Computed values

* (001) Au3 Ca2 Pd2 surface in C2/m, film 12.8 angstroms in thickness: DFT (PBEsol) WF 4.50 eV
* N4 Ti2 V1 Zr1 in F222: r2SCAN+rVV10 electronic DOS in a window of about ±0.4 eV centered on the Fermi energy 0.387 states/eV per atom, maximum spin magnetic moment on a single atom 1.736 μ_B
* (11-20) Al1 Ga1 P2 surface in R-3m, film 9.6 angstroms in thickness: hybrid DFT (HSE06) E_surf 0.96 J/m^2
* (11-20) Co1 La2 O6 Rh1 surface in R-3, film 8.4 angstroms in thickness: DFT (PBEsol) (remark: doubtful) E_surf 1.06 J/m^2
* Mn8 Mo1 W3 in P3m1, neutral tungsten on the manganese site (W_Mn) (site 1 of 4), relative to the pure elements, supercell of 36 atoms: DFT (r2SCAN) formation energy 0.79 eV
* Rb2RuI6 in Fm-3m: DFT (r2SCAN) net magnetization 0.22 μ_B/atom
* (10-10) Sc1 Zr8 surface in P6/mmm, film 14.9 angstroms in thickness: hybrid DFT (HSE06) computed energy gap 0.00 eV
* (110) Mg4 Sr1 surface in I4/m, film 10.2 angstroms in thickness: hybrid DFT (HSE06) WF 3.69 eV
* Cs4IrS4 in C2/m: DFT (PBEsol) (remark: not the ground state) maximum spin magnetic moment on a single atom 1.225 μ_B
* Mg1 Se3 Zn2 in I-4m2, neutral copper interstitial (Cu_i), relative to the pure elements, supercell of 30 atoms: AM05 (remark: doubtful: it includes the strain energy of another functional's geometry) formation energy 2.29 eV
* Hg1 O3 V1 in P-1, isolated sheet, number of layers: 1: EV93 E_vac − E_VBM 7.23 eV
* Br5 Cl3 Ni4 in P1: DFT (r2SCAN) (remark: doubtful: it includes the strain energy of another functional's geometry) ΔEf -0.56 eV atom⁻¹
* As2 Sc6 Se3 Si1 in C2/m, neutral arsenic vacancy (V_As), relative to the pure elements, supercell of 36 atoms: BEEF-vdW (remark: doubtful: it includes the strain energy of another functional's geometry) formation energy 3.36 eV
* MgCdHgTe3 in P-4m2, neutral Hg interstitial, 24-atom cell, from the pure elements: SG4 formation energy 1.04 eV
* Pt8Ga in I4/mmm: DFT (PBEsol) second-order elastic constant C33 331.1 GPa, second-order elastic constant C44 90.29 GPa, VRH Poisson's ratio 0.380, longitudinal sound speed in the polycrystalline material 4.255 km s⁻¹, aggregate shear-wave velocity VS 1.872 km s⁻¹, θD^el 255.8 K
* Pt3Ga in I4/mcm, (101) surface, 6.7 Å film: TM (remark: doubtful: the cells may differ in a second way, such as a distortion that only some of them made, so their differences needn't come from the stated change) WF 5.20 eV